Simulation summary

When La2RuGa12 (space group P4/nbm, #125) is calculated with r2SCAN meta-GGA, the mean Bader basin volume (La) is 22.9 Å³, the mean Bader basin volume (Ru) is 20.1 Å³ and the mean Bader basin volume (Ga) is 19.0 Å³. We ran r2SCAN+rVV10 on AuGeSb (space group C2, #5) and found that its mean Bader basin volume (Au) is 26.2 Å³, its mean Bader basin volume (Ge) is 19.8 Å³ and its mean Bader basin volume (Sb) is 26.9 Å³. When GdRu2SiC (space group Cmcm, #63) is calculated with r2SCAN meta-GGA, the mean Bader basin volume (Gd) is 15.8 Å³, the mean Bader basin volume (Ru) is 17.2 Å³, the mean Bader basin volume (Si) is 13.5 Å³ and the mean Bader basin volume (C) is 11.9 Å³. We ran r2SCAN+rVV10 on TiTeSe (space group P3m1, #156) and found that its mean Bader basin volume (Ti) is 10.2 Å³, its mean Bader basin volume (Te) is 34.4 Å³ and its mean Bader basin volume (Se) is 29.7 Å³. When Sr2HgBiP (space group P2_1/m, #11) is calculated with r2SCAN+rVV10, the mean Bader basin volume (Sr) is 21.5 Å³, the mean Bader basin volume (Hg) is 32.8 Å³, the mean Bader basin volume (Bi) is 50.1 Å³ and the mean Bader basin volume (P) is 35.4 Å³. We ran r2SCAN meta-GGA on CsNa2TlF6 (space group R3, #146) and found that its mean Bader basin volume (Cs) is 33.6 Å³, its mean Bader basin volume (Na) is 8.5 Å³, its mean Bader basin volume (Tl) is 16.1 Å³ and its mean Bader basin volume (F) is 17.0 Å³. We ran r2SCAN meta-GGA on MgAl2TeO6 (space group C2/c, #15) and found that its mean Bader basin volume (Mg) is 4.8 Å³, its mean Bader basin volume (Al) is 3.6 Å³, its mean Bader basin volume (Te) is 14.5 Å³ and its mean Bader basin volume (O) is 14.8 Å³. When sanguite (KCuCl3) (space group P21/c) is calculated with r2SCAN+U+rVV10, the mean Bader basin volume (K) is 21.0 Å³, the mean Bader basin volume (Cu) is 11.5 Å³ and the mean Bader basin volume (Cl) is 29.5 Å³. We ran r2SCAN meta-GGA on Sr3Zn2In9 (space group Immm, #71) and found that its mean Bader basin volume (Sr) is 20.8 Å³, its mean Bader basin volume (Zn) is 21.7 Å³ and its mean Bader basin volume (In) is 29.5 Å³. We ran r2SCAN+rVV10 on C16H18Se2 (space group P-1) and found that its mean Bader basin volume (C) is 10.4 Å³, its mean Bader basin volume (H) is 6.6 Å³ and its mean Bader basin volume (Se) is 30.2 Å³. When Sc4CP (space group C2/c) is calculated with r2SCAN meta-GGA, the mean Bader basin volume (Sc) is 16.5 Å³, the mean Bader basin volume (C) is 21.0 Å³ and the mean Bader basin volume (P) is 30.0 Å³. When CaAuBi (space group R3m) is calculated with r2SCAN+rVV10, the mean Bader basin volume (Ca) is 14.8 Å³, the mean Bader basin volume (Au) is 30.8 Å³ and the mean Bader basin volume (Bi) is 35.5 Å³. We ran r2SCAN meta-GGA on Ba2Zn4Sn3Bi (space group P-4m2) and found that its mean Bader basin volume (Ba) is 28.1 Å³, its mean Bader basin volume (Zn) is 19.8 Å³, its mean Bader basin volume (Sn) is 31.7 Å³ and its mean Bader basin volume (Bi) is 33.2 Å³. When Y3Ni2Ir7 (space group R-3m) is calculated with r2SCAN meta-GGA, the mean Bader basin volume (Y) is 14.0 Å³, the mean Bader basin volume (Ni) is 11.7 Å³ and the mean Bader basin volume (Ir) is 19.3 Å³. When K2PbGeBr6 (space group R3, #146) is calculated with r2SCAN+rVV10, the mean Bader basin volume (K) is 22.9 Å³, the mean Bader basin volume (Pb) is 24.9 Å³, the mean Bader basin volume (Ge) is 17.5 Å³ and the mean Bader basin volume (Br) is 41.6 Å³. We ran r2SCAN meta-GGA on Sc3AgGa (space group Cmcm, #63) and found that its mean Bader basin volume (Sc) is 14.5 Å³, its mean Bader basin volume (Ag) is 28.2 Å³ and its mean Bader basin volume (Ga) is 28.8 Å³.